Computed values

crystal	space group	case	functional	result
orthorhombic dicobalt silicide	-	Li at the Si position (Li_Si), 1 out of 8	PBEsol+DMFT	maximum long-time d-shell magnetic moment in the paramagnetic phase 0.498 Bohr magnetons; maximum short-time (τ = 0) d-shell moment 1.476 Bohr magnetons
Ti2GaC MAX phase	P63/mmc	-	PBEsol+DMFT	maximum long-time d-shell magnetic moment in the paramagnetic phase 0.092 Bohr magnetons; maximum short-time (τ = 0) d-shell moment 1.554 Bohr magnetons
NiPd2 (001)	I4/mmm	5.4 Å thick	PBEsol+DMFT	maximum long-time d-shell magnetic moment in the paramagnetic phase 0.752 Bohr magnetons; maximum short-time (τ = 0) d-shell moment 1.060 Bohr magnetons; ratio of the quasiparticle effective mass to the band mass 2.539
Cu4MnSe4	I-42m	-	PBEsol+DMFT	maximum long-time d-shell magnetic moment in the paramagnetic phase 3.779 Bohr magnetons; maximum short-time (τ = 0) d-shell moment 3.915 Bohr magnetons
Ni4ScMg	F-43m	Mn at the Ni position (Mn_Ni), 1 out of 16	PBEsol+DMFT	maximum long-time d-shell magnetic moment in the paramagnetic phase 3.114 Bohr magnetons; maximum short-time (τ = 0) d-shell moment 3.359 Bohr magnetons
KTcCl3	Cc	-	PBEsol+DMFT	maximum long-time d-shell magnetic moment in the paramagnetic phase 0.040 Bohr magnetons; maximum short-time (τ = 0) d-shell moment 1.530 Bohr magnetons
rock-salt indium nitride	-	Pd at the In position (Pd_In), 12.5% Pd doping	PBEsol+DMFT	maximum long-time d-shell magnetic moment in the paramagnetic phase 0.118 Bohr magnetons; maximum short-time (τ = 0) d-shell moment 1.037 Bohr magnetons
Al2CuCo (110)	Fm-3m	4.1 Å thick	PBEsol+DMFT	maximum long-time d-shell magnetic moment in the paramagnetic phase 0.525 Bohr magnetons; maximum short-time (τ = 0) d-shell moment 1.410 Bohr magnetons; ratio of the quasiparticle effective mass to the band mass 1.946
rock-salt SnSe	Fm-3m	Nb substituting for Sn, 12.5% Nb	PBEsol+DMFT	maximum long-time d-shell magnetic moment in the paramagnetic phase 2.764 Bohr magnetons; maximum short-time (τ = 0) d-shell moment 2.969 Bohr magnetons
VCrCsCl6 (11-20)	P312	9.3 Å thick	PBEsol+DMFT	maximum long-time d-shell magnetic moment in the paramagnetic phase 3.000 Bohr magnetons; maximum short-time (τ = 0) d-shell moment 3.120 Bohr magnetons
Ti6ZrN7	I4/mmm	-	PBEsol+DMFT	maximum long-time d-shell magnetic moment in the paramagnetic phase 0.114 Bohr magnetons; maximum short-time (τ = 0) d-shell moment 1.447 Bohr magnetons
ordered Ta0.5Nb2.5Te4	Pm	-	PBEsol+DMFT	maximum long-time d-shell magnetic moment in the paramagnetic phase 0.125 Bohr magnetons; maximum short-time (τ = 0) d-shell moment 1.727 Bohr magnetons; ratio of the quasiparticle effective mass to the band mass 1.097